- Hf0.5Zr0.5O2 in the tetragonal P42/nmc structure with Ba replacing 3.12% of the cations, charge-balanced by vacancies on 1.56% of the O sites, in-plane lattice fixed to the polar phase's (111) plane at +3% biaxial strain, most stable orientation of this phase, one Zr16Hf15BaO63 special quasirandom structure: r2SCAN+rVV10 (remark: the tetragonal cell is distorted, and is tetragonal only on average) effective coordination number of Ba 8.3, mean bond length of Ba 2.663 Å, effective coordination number of Hf 6.3, mean bond length of Hf 2.130 Å, effective coordination number of Zr 6.6, mean bond length of Zr 2.156 Å
- Ba-doped polar orthorhombic ZrO2 (Pca2₁) with Ba on 3.12% of cation sites and charge-compensating vacancies on 1.56% of O sites, in-plane lattice fixed to the polar phase's (001) plane at -1% biaxial strain, most stable orientation of this phase, one Zr31BaO63 special quasirandom structure: r2SCAN+rVV10 effective coordination number of Ba 6.9, mean bond length of Ba 2.593 Å, effective coordination number of Zr 6.6, mean bond length of Zr 2.137 Å, effective coordination number of O 3.3, mean bond length of O 2.136 Å